Computed values

Compound & Symmetry & System & Theory & Remark & Result \\
\hline
W$_{2}$VSi$_{2}$C$_{5}$ & P3m1 & - & PET-MAD-S 1.6 (machine-learned potential) & - & elastic stiffness c44 65.58 GPa; VRH Poisson's ratio 0.323; longitudinal acoustic velocity (polycrystalline average) 6.747 km s⁻¹; transverse sound velocity v$_{t}$ of the polycrystalline aggregate 3.453 km s⁻¹; Debye temperature from elastic constants 511.2 K \\
Hf$_{4}$AlN$_{2}$Te & P$\bar{6}$m2 & - & MACE-MPA-0 (machine-learned potential) & - & average volume per atom 16 Å^3/atom \\
BaCaAg$_{2}$Te$_{2}$F$_{2}$ & P4mm & at a pressure of 3 GPa & DFT-PBEsol & - & theoretical lowest direct bandgap 1.476 eV \\
InCu$_{2}$Bi & Pmmn & - & DFT-r2SCAN & - & theoretical VBM–CBM gap 0.0 eV \\
LaPtAs & I41md & +3% biaxial strain in the (110) plane, other dimensions held & DFT-HSE06 & without LO-TO splitting & highest optical phonon frequency at Γ 203 cm^-1 \\
CdLa$_{2}$PbO$_{6}$ & R3 & - & DFT-PBEsol & - & ΔE$_{f}$ -2.2 eV/atom \\
Al$_{2}$C$_{3}$N$_{6}$ & R$\bar{3}$c & - & SevenNet-l3i5 (machine-learned potential) & - & bulk modulus K 108 GPa \\
platinum ditelluride (PtTe$_{2}$) & P$\bar{3}$m1 & -0.8% biaxial strain parallel to (0001) & rev-vdW-DF2 & - & electronic DOS in a window of about ±0.2 eV centered on the Fermi energy 0.428 states/eV per atom; average electron speed at the Fermi level 5.203 10⁵ m/s; energy relative to the unstrained structure 1.505 meV per atom; average in-plane normal stress (+ tensile, − compressive) -1.154 GPa \\
GeSbSe$_{3}$ & R$\bar{3}$ & - & HSE06+D3(BJ) & - & CBM effective mass 0.11 m0 \\
Ge$_{3}$Si$_{6}$C & Cm & +1.5% [001] uniaxial strain & r²SCAN+rVV10 & - & energy relative to the unstrained structure 2.722 meV per atom; uniaxial stress (+ tensile, − compressive) 3.103 GPa \\
WTi$_{5}$C$_{3}$N$_{3}$ & P4mm & - & PET-MAD-S 1.6 (machine-learned potential) & - & ΔE$_{f}$ -1.3 eV/atom \\
H$_{4}$PbNCl$_{3}$ & R3 & +3.38% [1$\bar{1}$00]/[0001] shear strain & DFT-PBEsol & - & energy relative to the unstrained structure 0.651 meV per atom; shear stress 0.325 GPa \\